First-principles data

tetragonal CuGeInSe₄ (space group #82) by r²SCAN+rVV10 -> elastic constant (C16) -1.2 GPa
triclinic C₂₀H₂₄Mo₂N₂O₈ (space group #2) by r²SCAN+rVV10 -> elastic constant (C11) 23.4 GPa, elastic constant (C12) 12.4 GPa, elastic constant (C13) 13.9 GPa, elastic constant (C22) 19.8 GPa, elastic constant (C23) 9.0 GPa, elastic constant (C33) 19.3 GPa